Crystal & Symmetry & System & Functional & Remark & Result \\
\hline
gas-phase dissociation GeCl2(NEtMe) → GeCl(NEtMe) + Cl & - & - & B2GP-PLYP-D3(BJ)//ωB97X-D3(BJ) & not checked against measurements & bond dissociation energy D_0 1.95 eV \\
initially bare TiN(100), after adsorbing 8.4 F per nm² & - & reaction HF(g) → F(surface) + 1/2 H2(g), 0.71 nm² cell & r²SCAN+rVV10 & not checked against measurements & average ΔE of reaction over the coverage range from zero to the present coverage -1.57 eV \\
2H-MoSe2:V (P63/mmc, [V] = 3.2×10²⁰ cm⁻³, 2% of Mo sites) & - & bulk layered crystal, periodic array of neutral dopants, at the undoped r2SCAN+rVV10 lattice, no spin-orbit coupling & TASK on r²SCAN+rVV10 geometries & not checked against measurements & distance of the Fermi level below the top of the valence band when as many holes are added to the undoped host's rigid bands 0.190 eV; rigid-band DOS at EF of the host at the same p-type carrier concentration 2.6e+21 per eV per cm³ \\
Be–Zn pair (neutral atoms, isolated) & - & lowest electronic state found & scalar-relativistic r²SCAN & - & energy of the highest occupied orbital at an internuclear distance of 1.4 Å -4.35 eV; energy of the highest occupied orbital at an internuclear distance of 1.5 Å -4.19 eV; energy of the highest occupied orbital at an internuclear distance of 1.6 Å -4.05 eV; energy of the highest occupied orbital at an internuclear distance of 1.8 Å -4.20 eV; energy of the highest occupied orbital at an internuclear distance of 2 Å -4.33 eV; energy of the highest occupied orbital at an internuclear distance of 2.2 Å -4.48 eV \\
the reaction HCl* → Cl* + H* on Al-terminated θ-CuAl2(001) precovered with 5.5 Cl per nm² & - & 1.46 nm² cell & harmonic transition-state theory on optB88-vdW//rev-vdW-DF2 & the same calculation in rev-vdW-DF2 missed its lab check on clean surfaces' barriers; any barrier to entering the layer is left out & log10 of the reactive sticking probability at 300 °C, assuming no blocking by the layer -2.1 \\
D022 TaNi3 & I4/mmm & (101) top surface, current in that plane and perpendicular to [010], single crystal with fully diffuse surfaces & r²SCAN + a Boltzmann size-effect model & not checked against measurements; its bulk resistivity comes from a calculation that missed its lab check & electrical resistivity as a 5 nm thin film at 295 K 23.5 uOhm cm; electrical resistivity as a 10 nm thin film at 295 K 17.5 uOhm cm; electrical resistivity as a 20 nm thin film at 295 K 14.2 uOhm cm \\
methylated a-SiO2 representing SiOCH, with surface densities of 2.8 nm⁻² for Si-CH3 and 1.4 nm⁻² for OH & - & tricarbonyl(trimethylenemethane)ruthenium adsorbed on a full inhibitor layer of HCOOH (bound by HCOOH + OH* → CHO2* + H2O; 1.4 per nm²), 1.45 nm² cell & HSE06-D3(BJ)//r²SCAN+rVV10 & not checked against measurements; one patch of a glass that a learned potential made; the slab may have a lower form & adsorption energy for molecular (undissociated) adsorption, negative if favorable -0.57 eV \\
amorphous In-Ga-O with In:Ga = 1:2 & - & In atom (neighbours O at 2.11, 2.12, 2.16, 2.22 and 2.29 Å; nearest metal In at 3.28 Å; 5.09 Å from the defect) at an O vacancy (charge +1; the missing O was bonded to 2 In and 1 Ga; nearest metals Ga at 1.9 Å, In at 2.7 Å, Ga at 3.0 Å, Ga at 3.2 Å and In at 3.2 Å) & LAK on r²SCAN geometries & not checked against measurements; a learned potential made the glass; it may ionize in a larger cell; the isotropic part lacks core polarization; this form is never the stable one in HSE06 & isotropic hyperfine interaction with the indium-115 nucleus 159 MHz; principal value of A(¹¹⁵In) with the smallest magnitude 158 MHz; intermediate-magnitude principal value of the ¹¹⁵In hyperfine tensor 159 MHz; principal ¹¹⁵In hyperfine coupling constant of greatest magnitude 161 MHz \\